Calculated properties

compound & functional & remark & result \\
\hline
rhombohedral Ti8C5(0001) covered by cubic TbHg(111) & r²SCAN+rVV10 & - & W_sep 2.99 J/m2; smallest cross-interface atomic separation 2.35 Å; contact potential difference Φ(film) − Φ(substrate) -2.11 eV \\
RuAl(110) on YAlO3(001) (orthorhombic perovskite structure) & r²SCAN+rVV10 & this method failed a lab check: a work of adhesion's change between two substrates & W_sep 1.77 J/m2; adhesion work (no more than twice the surface energy of the metal) 1.77 J/m2; Young–Dupré contact angle 110 ° \\
TiAl(101) on PdCoO2(01−12) (delafossite structure) & r²SCAN+rVV10 & this method failed its lab check & W_sep 3.61 J/m2; adhesion work (no more than twice the surface energy of the metal) 3.61 J/m2; Young–Dupré contact angle 40 ° \\
4H SiC(11-20) covered by hexagonal CdSe(11-20) & r²SCAN+rVV10 & - & W_sep 0.94 J/m2; smallest cross-interface atomic separation 2.28 Å; interface dipole potential step ΔV -0.65 eV \\
Fm-3m LuS(100) on F-43m VFeSb(100) & r²SCAN+rVV10 & this method failed a lab check: work of separation & W_sep 2.23 J/m2 \\
Co(0001) on MgSiN2(100) (β-NaFeO2 structure) & r²SCAN+rVV10 & this method failed its lab check & W_sep 2.15 J/m2; adhesion work (no more than twice the surface energy of the metal) 2.15 J/m2; Young–Dupré contact angle 99 ° \\
I-4 ZnGa2Te4(100) on P213 ZrOS(100) & r²SCAN+rVV10 & - & W_sep 1.27 J/m2; smallest cross-interface atomic separation 2.27 Å; interface dipole potential step ΔV 0.22 eV \\
CuZn(110) on WSi2(101) (molybdenum disilicide structure) & r²SCAN+rVV10 & - & W_sep 2.88 J/m2; adhesion work (no more than twice the surface energy of the metal) 2.88 J/m2; Young–Dupré contact angle 38 °; vertical distance across the interface 1.82 Å \\
R-3m Al4C3(0001) on Fdd2 PdF4(110) & r²SCAN+rVV10 & - & W_sep 3.29 J/m2; smallest cross-interface atomic separation 1.67 Å; interface dipole potential step ΔV -4.38 eV \\
half-Heusler TaRuSb(100) covered by tetragonal Pt2Si(100) & r²SCAN+rVV10 & this method failed a lab check: work of separation & W_sep 2.77 J/m2 \\
Fm-3m CrN(100) on Pm-3m UO3(100) & r²SCAN+rVV10 & - & W_sep 2.16 J/m2; smallest cross-interface atomic separation 1.93 Å; interface dipole potential step ΔV -1.61 eV \\
Sn(100) on Ta2O5(111) (B-type pentoxide structure) & r²SCAN+rVV10 & this method failed a lab check: a work of adhesion's change between two substrates & W_sep 0.46 J/m2; adhesion work (no more than twice the surface energy of the metal) 0.46 J/m2; Young–Dupré contact angle 103 ° \\
tetragonal CuInSe2(110) covered by tetragonal ZnGeAs2(110) & r²SCAN+rVV10 & - & W_sep 1.32 J/m2; min. cross-interface atomic distance 2.35 Å; interfacial dipole shift 0.04 eV \\
zircon-type ZrSiO4(100) covered by tetragonal Th2N2Te(101) & r²SCAN+rVV10 & - & W_sep 0.89 J/m2; smallest cross-interface atomic separation 1.99 Å; interface dipole potential step ΔV -1.95 eV \\
Li3PO4(010) covered by CuAu(101) & r²SCAN+rVV10 & this method failed a lab check: a work of adhesion's change between two substrates & W_sep 0.58 J/m2; adhesion work (no more than twice the surface energy of the metal) 0.58 J/m2; Young–Dupré contact angle 126 ° \\
body-centered cubic Mo(110) covered by rhombohedral PdCoO2(01-12) & r²SCAN+rVV10 & - & W_sep 3.69 J/m2; smallest cross-interface atomic separation 1.99 Å; contact potential difference Φ(film) − Φ(substrate) 0.33 eV \\